First-principles data

r²SCAN gives an O₂Si-back-bonded Si dangling bond near the SiO$_{2}$/Si(110) interface (1.4 Å into the amorphous SiO2 from interface 1, total charge -1, reaction: Si-H + H in a bond of the channel → bare Si + H2) (remark: one path at one site in one model; the bonds that change differ from those named; the same calculation in HSE06 missed its lab check) an energy of the initial state relative to the neutral dangling bond alone, H2 in the gas and an electron at the conduction edge of Si of -0.21 eV and an energy of the transition state relative to the neutral dangling bond alone, H2 in the gas and an electron at the conduction edge of Si of 1.48 eV.
r²SCAN predicts that a Si dangling bond (backed by three Si) near the interface of Si2N2O on Si(001) (1.0 Å into the Si from interface 2, total charge -1, reaction: Si-H + H in a bond of the channel → bare Si + H2) (remark: one path at one site in one model; the bonds that change differ from those named; the same calculation in HSE06 missed its lab check) has an energy of the initial state relative to the neutral dangling bond alone, H2 in the gas and an electron at the conduction edge of Si of -0.44 eV and an energy of the transition state relative to the neutral dangling bond alone, H2 in the gas and an electron at the conduction edge of Si of 1.51 eV.